First-principles data

| crystal | symmetry | method | magnetization M [μB per atom] |
|---|---|---|---|
| La2MoO6 | I-42m | r2SCAN+U | 0.00 |